DFT results

[HSE] Ca6PtO8 [Fm-3m]: calculated least direct gap = 3.59 eV, calculated band gap with spin-orbit coupling = 3.45 eV, calculated least direct gap with spin-orbit coupling = 3.45 eV
[r2SCAN+rVV10] phosphonium bromide (PH4Br) [P4/nmm]: nearest neighbours (P–H) = 1.41 Å, nearest neighbours (H–Br) = 2.60 Å